Formula & Symmetry & Functional & r2SCAN minimum phonon frequency ω$_{min}$ over cell-doubling modes (< 0 if imaginary) [cm-1] & Frequency of the top phonon branch at Γ at the r2SCAN level, ignoring LO-TO splitting [cm-1] & Minimum optical phonon frequency at q = 0 (r2SCAN, imaginary given as negative) [cm-1] & avg. phonon freq. (DFT, r2SCAN) [cm-1] & Zero-point energy E$_{ZP}$ from r2SCAN phonons [meV atom⁻¹] & Band-edge frequency ratio f$_{upper}$/f$_{lower}$ of the first phononic bandgap calculated with r2SCAN (1 if no gap exists) \\
\hline
As$_2$CuGa$_3$Te$_2$ & P$\bar{4}$m2 & r²SCAN+rVV10, harmonic & 35 & 261 & 50 & 158 & 29.4 & 1 \\
O$_4$STe & Cc & r²SCAN+rVV10, harmonic & 40 & 1007 & 81 & 393 & 73.1 & 1.06 \\